{"compound": "1st intermediate of Si-O cleavage by aq. H₂F₃⁻ (Si(OSiH₃)F₂-OSiH₃, cluster model for SiO₂)", "system": "3 further explicit waters, etchant at 1 mol/L, associative path; at this point: adduct", "method": "B3LYP-D4/C-PCM", "Si–O distance to the leaving group [angstrom]": 1.671}
{"compound": "bare RuAl(110)", "system": "surface Ru atom (bonded to H, 6 Al and 4 Ru; level with the adsorbate-free surface's top heavy atom) beside intact adsorbed HfCp(NMe2)3, coverage 1.00 per nm²", "method": "r2SCAN+rVV10", "remark": "partly dissociated, with a bond stretched by over 18%; at best metastable, as a reacted form is lower", "d_Ru-H [angstrom]": 2.07, "shortest Ru–Al bond length [angstrom]": 2.57, "d_max(Ru–Al) [angstrom]": 2.62, "min. Ru-Ru bond distance [angstrom]": 2.88, "upper end of the Ru–Ru bond-length range [angstrom]": 3.01}
{"compound": "gas-phase reaction Ta(NtBu)(NEtMe)3 + NH3 → Ta(NtBu)(NH2)(NEtMe)2 + HNEtMe", "method": "transition-state theory on ωB97M(2)//PBE0-D3(BJ)", "remark": "not checked against measurements; the barrier from the reactants' complex may be much higher", "decadic logarithm of the rate per molecule (s⁻¹) at T = 200 °C with 100 Pa of the co-reactant": -1.8, "decadic logarithm of the rate per molecule (s⁻¹) at T = 300 °C with 100 Pa of the co-reactant": -1.2, "decadic logarithm of the rate per molecule (s⁻¹) at T = 400 °C with 100 Pa of the co-reactant": -0.7}
{"compound": "bare ruthenium(0001)", "system": "reaction Ru(acac)2(CO)2 → Ru(acac)2(CO)* + CO* (Ru(acac)2(CO)2 = bis(acetylacetonato)dicarbonylruthenium) at a full inhibitor layer of (dimethylamino)trimethylsilane (bound by SiMe3(NMe2) → SiC5H14N* + ½ H2; 1.9 per nm²), less one molecule per cell,, 1.57 nm² supercell", "method": "rev-vdW-DF2//r2SCAN+rVV10", "remark": "not checked against measurements; the inhibitors move aside, over an unknown barrier", "reaction energy to the adsorbed products, relative to the separated reactants [eV]": -2.82}
{"compound": "•Si≡Si2O dangling-bond center close to the interface in HfO₂/nitrided SiO₂/Si(001)", "system": "0.4 Å below the upper SiO₂/Si(001) interface (interface 1), in the Si", "method": "hybrid DFT (HSE06)", "remark": "one site in one model; this method failed its lab check", "vertical trap level E_T − E_V(Si) for charge +1 → 0 [eV]": 0.76, "E_relax after vertical transition (+1 → 0) [eV]": 0.47, "configuration-coordinate difference ΔQ between the +1 and 0 charge states [amu^½ Å]": 3.5}
{"compound": "rock-salt MgO", "system": "Br_O defect, net charge +1 per defect, number density 1 x 10^20/cm^3, scattering by free charge carriers excluded", "method": "HSE06 (partly with r2SCAN force constants) + T-matrix and Boltzmann transport", "remark": "the same calculation in r2SCAN missed its lab check on dopants that give free carriers; the defect's scattering is probably a little low", "lattice thermal conductivity reduction at 300 K [%]": 30, "300 K thermal resistivity rise due to defects [m K/kW]": 7.7}
{"compound": "CsCl-type RhAl(110) with an ordered adlayer of one H atom per primitive surface cell", "system": "primitive surface cell", "method": "DFT (r2SCAN)", "remark": "not checked against measurements; the layer's order was imposed; the layer has no moiré or disorder to scatter from", "interband reflection fraction for electrons": 0.02}
{"compound": "β-Si3N4(0001) with 6.0 F and 6.0 NH per nm²", "system": "surface F atom (bonded to Al of the adsorbate; accepting an H bond from N; 0.8 Å above the adsorbate-free surface's top heavy atom) beside reacted AlMe3 (split into C2H6AlF (with F from the slab, with no bond to the surface) and CH3 (on Si)), at a coverage of 0.67/nm²", "method": "PBEsol ΔSCF on r2SCAN+rVV10 geometries", "remark": "its lab check passed, but had no case like this; other products may be lower", "F 1s XPS peak position on a binding-energy scale zeroed at the adsorbate-free surface's vacuum level and calibrated with one measured line [eV]": 690.67}
{"compound": "gaseous HfCl3(NMe2)⁻", "system": "doublet, anion of: trichloro(dimethylamido)hafnium", "method": "ωB97X-D3(BJ)", "Hirshfeld charge on Hf [e]": 0.37, "per-atom Cl Hirshfeld charge [e]": -0.36, "Hirshfeld (stockholder) charge on the dimethylamido moiety [e]": -0.30, "Hf Hirshfeld spin population": 0.80, "integrated spin density on each Cl atom (Hirshfeld partitioning)": 0.04, "Hirshfeld spin pop. on NMe2": 0.08}
{"compound": "bare copper(110)", "system": "inhibitor layer of (dimethylamino)trimethylsilane (bound by SiMe3(NMe2) → SiC5H14N* + ½ H2), 1.08 nm² supercell", "method": "RPBE//r2SCAN+rVV10", "remark": "r2SCAN+rVV10 missed its lab check on layers' densities and losses", "reaction energy per added molecule from 0 to 0.9 per nm² [eV]": 1.06, "reaction energy per added molecule from 0.9 to 1.9 per nm² [eV]": 1.43, "reaction energy per added molecule from 1.9 to 2.8 per nm² [eV]": 2.46}
{"compound": "baddeleyite-type HfO₂", "system": "Taᵢ defect, charge +2, spin 1/2, about C1 symmetry, nucleus: Hf with 7 O at 2.11 to 2.24 Å and 1 Ta at 2.76 Å, 2.76 Å from the atom with the most spin", "method": "PBEsol on HSE06 geometries", "Voronoi spin population of the atom [electrons]": 0.160}
{"compound": "neutral Nb atom interacting with a neutral Cd atom in vacuum", "system": "putative electronic ground state", "method": "scalar-relativistic r2SCAN", "E(HOMO) at a distance of 0.7 Å [eV]": -3.73, "E(HOMO) at a distance of 0.8 Å [eV]": -3.91, "E(HOMO) at a distance of 0.9 Å [eV]": -2.93, "E(HOMO) at a distance of 1 Å [eV]": -3.30, "E(HOMO) at a distance of 1.1 Å [eV]": -3.54, "E(HOMO) at a distance of 1.2 Å [eV]": -3.59}